Calculated properties

- monoclinic ordered CrAl₀.₅In₀.₅Se₃ (Cm): DFT-HSE06 (remark: doubtful: it includes the strain energy of another functional's geometry) CrAlSe₃–CrInSe₃ mixing energy (Cmc21 endmembers as reference) 8.924 meV atom⁻¹